| Compound | Space group | System | Theory | n(589 nm) with SOC (for ħω < direct E_g) | Birefringence at 589 nm (if below the direct band gap, with SOC) |
|---|---|---|---|---|---|
| Ga2O6Sr3 | I4/mmm, No. 139 | gap: HSE06, wavelength: 589, thickness: 500 | r2SCAN with spin-orbit coupling, by independent particles and with the shift to HSE06's gap, at 589 nm | 1.928 | 0.052 |
| Pb4La2O7 | P-1 | gap: HSE06, wavelength: 589, thickness: 500 | r2SCAN with spin-orbit coupling, by independent particles and with the shift to HSE06's gap, at 589 nm | 2.32 | 0.112 |